DFT results

low-density amorphous structure of InGaZnO4 at 5.24 grams per cubic centimetre, Ga atom (bonded to 4 O at 1.80 to 1.87 Å), non-defective cell, melt-quench realization 3 | HSE06 on r2SCAN geometries (remark: such values missed their lab check; a learned potential made the glass) | quadrupole interaction constant C_Q of the ⁷¹Ga nucleus -16.2 MHz